First-principles data

Compound  Space group  Theory  Reflectance (450 nm) [%]  Reflectance (550 nm) [%]  Reflectance (633 nm) [%]  Reflectance (650 nm) [%]
Ba3Pd2Pt7  #166  r²SCAN  53  58  57  57
Hf2TiAuC  #123  r²SCAN  54  47  48  49
YAlGe2  I4/mmm  r²SCAN  52  53  50  49
Zr6BP2  P-62m  r²SCAN  42  62  58  59
YMg3Rh4  #123  r²SCAN  51  55  54  55
Y3CuAu2  P-3m1  r²SCAN  31  32  53  57
LaAg4Al8  #139  r²SCAN  67  66  66  66
GaHfTe  #129  r²SCAN  40  35  34  35
Lu2In  P63/mmc  r²SCAN  45  49  62  62
Sr9Sb3N2  #164  r²SCAN+rVV10  32  23  16  15
TmNiGe2  #63  r²SCAN  48  48  49  49
L12 CoPt3  -  r²SCAN  68  68  67  67
Ni2MnAl  #139  r²SCAN  44  45  46  47
RuAgSn4  #140  r²SCAN  57  55  54  53
TiRhZn  P-3m1  r²SCAN  47  49  55  56
Mg4Pd2CuAg  #166  r²SCAN  64  57  84  86
MgZrCdTl  #47  r²SCAN  51  51  51  51
Zr5Sb3S  #193  r²SCAN  43  52  58  59
Ga2SnSb  #122  r²SCAN+rVV10  35  29  30  29
NiRu2Al3  Cmmm  r²SCAN  47  44  50  51
Ni3Cu  #44  r²SCAN  61  67  69  70
Cu2Co3PdSe8  #160  r²SCAN  45  51  50  49
Dy2PtAl6Si4  #166  r²SCAN  44  53  54  53
Ca3ZrPd4  #123  r²SCAN  46  58  68  69